DFT results

DFT-r2SCAN predicts that Al segregated to the Ir(111)/Ru(0001) coherent interface (Ir site, d = 3.3 Å from interface, 0.77 nm²/solute atom, surface cells 1:1, twist θ = 0°, ε(Ru) = 0.5% and 0.5%) (remark: not checked against measurements; an idealized interface, with no sites tried inside the Ru) has a ΔE$_{seg}$ (bulk Ir substitutional reference, negative = exothermic segregation) of 0.05 eV. DFT-r2SCAN predicts that aluminum at the coincidence-lattice interface between the (111) face of Ir and the (001) face of TiN (Γ = 1/1.02 atoms/nm², 16:11 interface supercell, twisted by 4.3°, TiN lattice strained 3.6% and 0.3%) (remark: not checked against measurements; an idealized interface, with no sites tried inside the TiN) has a lowest segregation energy, referenced to a substitutional site in bulk Ir (negative values favour segregation) of -0.17 eV. RPBE predicts that cobalt at the Σ5 (001) twist grain boundary in face-centered cubic iridium (area per solute atom of 0.74 nm²) (remark: the same calculation in r2SCAN missed its lab check) has a lowest segregation energy, referenced to a substitutional site in bulk Ir (negative values favour segregation) of -0.18 eV.